formula  case  method  remark  result
HfO₂ in the polar orthorhombic Pca2_1 structure with Y replacing 6.25% and Sc replacing 6.25% of the cations, charge-balanced by vacancies on 3.12% of the O sites  stress-free, one quasi-random Hf28Y2Sc2O62 cell, uniform polarization reversal with oxygen crossing the cation planes, through Pbcm  LDA  not checked against measurements  transition-state energy for polarization switching, relative to the initial polar state 163.5 meV per formula unit; ΔE(reversed − initial), same dopant site occupancy -2.4 meV per formula unit; c-axis spontaneous polarization, half the polarization change on switching 69.8 μC/cm²
a shorted capacitor of wurtzite Al0.67Sc0.33N (0001) between SrO-ended SrIrO3(001) electrodes  8 cation planes thick, ordered alloy with zigzag chains of the rarer cation, cubic perovskite SrIrO3 strained to fit the film, single domain, polarity named as it started, at the interface that the polarization points toward  r2SCAN+rVV10  not checked against measurements; the electrode is strained by up to 5.1%; the film didn't stay uniform, so its phase and any polarization are only the starting ones; an electrode reconstructed; an interface reacted  interplanar distance from the film's interfacial cation layer to the nearest electrode plane 2.43 Å; rumpling of the electrode's first atomic plane 1.02 Å; Q_Bader/A of the electrode's nearer half -3.45 e/nm²; mean Bader charge on the outermost nitrogen atoms of the film -2.22 e; maximum height of the film's N atoms above its outermost cation plane 0.04 Å
hfac adsorbed on Cu(111)  hfac: hexafluoroacetylacetonate  rev-vdW-DF2  this method missed its lab check  E_form using H₂O, CH₄, HF and H₂ gases as references 9.38 eV
InGaZnO₄ (amorphous)  In atom (bonded to 5 O; 2.52 Å from the defect) at interstitial H (charge +1; as a hydroxyl; nearest metals In at 2.3 Å, Ga at 2.4 Å, In at 2.5 Å, Ga at 2.6 Å and Ga at 2.9 Å)  r2SCAN  such values missed their lab check, which had only other elements; a learned potential made the glass  ¹¹⁵In quadrupole coupling C_Q (eQV_zz/h) 99 MHz; quadrupolar asymmetry 0.70
a free-standing (100) film of 6 cation layers cut from polar orthorhombic (Pca21) Hf0.5Zr0.5O2  polar axis c, Hf and Zr in alternate planes, with 1 H2O taken up on each face per 26 Å² cell  r2SCAN+rVV10  not checked against measurements  surface stress σs parallel to the 5.04 Å side of the cell (+ tensile, − compressive) -0.78 N/m; surface stress τ transverse to the 5.04 Å unit-cell edge (τ > 0 tensile) -0.88 N/m; absolute shear surface stress along the 5.04 Å lattice vector 1.79 N/m
missing O atom with F added, near the boundary of amorphous HfO₂ on amorphous InGaZn₄O₇  6.7 Å into the amorphous InGaZn4O7 from interface 1  HISS  one site in one model; shallow levels aren't counted  q for E_VBM ≤ EF ≤ E_CBM in a-InGaZn₄O₇ 1 e
reaction C6H6* → cyclo[CCHCHCHCHCH]* + H* on Si-terminated tetragonal WSi2(112)  -  harmonic transition-state theory on optB88-vdW//rev-vdW-DF2  the same calculation in rev-vdW-DF2 missed its lab check on barriers  base-10 logarithm of the forward reaction rate constant in s⁻¹ at 200 °C 1.2; base-10 logarithm of the forward reaction rate constant in s⁻¹ at 300 °C 3.6; base-10 logarithm of the forward reaction rate constant in s⁻¹ at 400 °C 5.2; log10(k_rev/s⁻¹) at 300 °C, per site at unit coverages -1.8; log10 of the reaction probability per gas-surface collision at 300 °C -5.3
Ni at the coincidence interface of Mo(110) with β-Si3N4(0001)  one solute atom per 1.05 nm², matched at 15:2 surface cells, rotated by 19.5°, Si3N4 strained by 3.6% and 1.5%  r2SCAN  not checked against measurements; an idealized interface, with no sites tried inside the Si3N4; the fracture surfaces are metastable  solute free-surface segregation energy, Mo fracture surface vs bulk Mo substitutional site (negative if favourable) -0.83 eV